{"formula": "TiW3CN3", "sg": "Amm2", "xc": "DFT (PBEsol)", "mean atomic volume [A^3/atom]": 10}
{"formula": "lanthanum zinc silicide (LaZnSi3)", "sg": "I-4m2", "xc": "MACE-MPA-0 (machine-learned potential)", "elastic constant C44 [GPa]": 24.17, "Hill-averaged Poisson ratio": 0.379, "polycrystalline P-wave velocity [km s⁻¹]": 4.525, "polycrystalline transverse sound velocity [km s⁻¹]": 1.999, "Debye characteristic temperature from elastic data [K]": 251.3}
{"formula": "Al4NAs2Bi", "sg": "I-4", "xc": "DFT (PBEsol)", "mean atomic volume [A^3/atom]": 21}
{"formula": "B2 VRu", "sg": "Pm-3m", "case": "+1.5% [111] uniaxial strain", "experimental value": "unstrained VRu (CsCl type, Pm-3m): band gap 0 eV (a metal, no gap)", "xc": "hybrid DFT (HSE06)", "calculated band gap [eV]": 0.0}